Calculated properties

OFR2 run on ThRh2B2C (I4/mmm), Ga substituting for B, 1 in 10 (remark: doubtful: it includes the strain energy of another functional's geometry) finished: substitutional energy = 1.76 eV
HSE06 run on Ni3 Rh2 (Immm), (001)-oriented surface, 19.2 Å thick layer finished: computed band gap E_g = 0.00 eV
HSE12 run on Cl2 Nb1 Se2 (P-1), sheet, 1 monolayer finished: electron effective mass m* = 1.32 m₀
MS-B86bl run on Zr3Ti3Ge2Si (P-62m) finished: near-Fermi-level density of states (DOS, window half-width ≈ 0.4 eV) = 0.689 states/eV per atom
r2SCAN+SOC run on Pd1 Rh1 Se3 (R-3), (10-10)-oriented surface, 7.3 Å thick layer (remark: doubtful: it includes the strain energy of another functional's geometry) finished: specific surface energy = 0.73 J m-2
HSE06 run on Co5 Fe1, (010) film, slab thickness of about 10 Å finished: near-Fermi-level density of states (DOS, window half-width ≈ 0.2 eV) = 0.339 states/eV per atom, spin polarization near E_F = -59.13 %, max. atomic spin moment m_s = 3.212 Bohr magnetons
PBEsol run on Mo4 Ta1 W4 (I4/mmm), (100)-oriented surface, 18.9 Å thick layer finished: work function Φ = 4.13 eV
HSE06 run on Co2 Ni5 Pt2 (C2/m) finished: near-Fermi-level density of states (DOS, window half-width ≈ 0.2 eV) = 0.292 states/eV per atom, spin polarization near E_F = -33.12 %, max. atomic spin moment m_s = 2.222 Bohr magnetons
PET-OMat-S (machine-learned potential) run on Co1 Rh1 Ta1 Zn1 (I-4m2) finished: frequency of the lowest Γ-point optical mode (negative values denote imaginary frequencies) = 129.6 1/cm
PBEsol run on LiLuS2 (R-3m) finished: single-crystal elastic constant C44 = 26.76 GPa, polycrystalline Poisson's ratio ν (Hill average) = 0.229, polycrystalline longitudinal elastic wave velocity v_l = 4.347 km s⁻¹, transverse elastic wave velocity in the polycrystal = 2.578 km s⁻¹, Debye characteristic temperature from elastic data = 320.2 K
HSE06 run on Ba3 Bi2 Na3 P1 (P31m), neutral Na vacancy (V_Na), 27-atom simulation cell, with respect to the elemental phases (remark: doubtful: it includes the strain energy of another functional's geometry) finished: E_f = 1.51 eV
HSE06 run on Ga3 Rh2 Ru1 (P4/mmm), neutral Ru-on-Rh antisite (Ru_Rh), calculated in a cell of 24 atoms finished: near-Fermi-level density of states (DOS, window half-width ≈ 0.4 eV) = 0.218 states/eV per atom